Sc5SbTe5 in #12 / DFT (r2SCAN) / phonon-limited resistivity at 300 K along the most conductive direction (r2SCAN) 32.18 μΩ·cm / r2SCAN electrical resistivity anisotropy ratio (max/min) 1.37 / phonon-limited resistivity at 77 K from the Ziman formula (r2SCAN) 5.40 μΩ·cm / temperature coefficient of resistivity (TCR) due to electron-phonon scattering at 300 K, calculated with r2SCAN 0.363 % per K / τ_Drude (300 K, r2SCAN) 14.6 fs / r2SCAN plasma frequency 3.06 eV
In3SiO6 in #148 / DFT (r2SCAN) / volume per atom 12.0 Å³ per atom
ε-NiIn in #191 / isotropic Eliashberg theory in r2SCAN / isotropic Eliashberg T_c 0.0 K
Sc7Sn3N2 in I4/mmm / DFT (r2SCAN) / volume per atom 19.3 Å³ per atom